r²SCAN run on roquesite (copper indium disulfide) finished: wavenumber of the lowest-lying optical phonon at the Brillouin zone centre (negative if imaginary) = 71.94 cm⁻¹, Tr(κL)/3 at room temperature = 9.182 W/(m K), basal-plane (⊥ c) lattice thermal conductivity at room temperature = 9.055 W/(m K), lattice thermal conductivity κL along c at room temperature = 9.436 W/(m K), κl,avg (300 K, no isotope scattering) = 9.219 W/(m K); vs experimental value: thermal conductivity 0.037 W/(cm K) (chalcopyrite)
MACE-MPA-0 (machine-learned potential) run on HgZn3S2Se2 (Pm), +2% [100] uniaxial strain finished: wavenumber of the lowest-lying optical phonon at the Brillouin zone centre (negative if imaginary) = 32.06 cm⁻¹